Calculated properties

We ran r²SCAN on cubic Ta$_{2}$TiZr (space group F-43m) and found that its average partial charge on zirconium by Bader partitioning is 0.84 e, its average partial charge on titanium by Bader partitioning is 0.85 e and its average partial charge on tantalum by Bader partitioning is -0.84 e.
When Ba3Al2Ge3 (space group Cmcm) is calculated with r²SCAN, the average partial charge on barium by Bader partitioning is 1.16 e, the average partial charge on aluminum by Bader partitioning is 1.17 e and the average partial charge on germanium by Bader partitioning is -1.94 e.
We ran r2SCAN+rVV10 on rhombohedral ScYSb$_{2}$ (space group R-3m) and found that its average partial charge on yttrium by Bader partitioning is 1.72 e, its average partial charge on scandium by Bader partitioning is 1.59 e and its average partial charge on antimony by Bader partitioning is -1.66 e.
When triclinic VCsPS$_{5}$ (space group P-1) is calculated with r2SCAN+rVV10, the average partial charge on cesium by Bader partitioning is 0.83 e, the average partial charge on vanadium by Bader partitioning is 1.60 e, the average partial charge on phosphorus by Bader partitioning is 1.69 e and the average partial charge on sulfur by Bader partitioning is -0.82 e.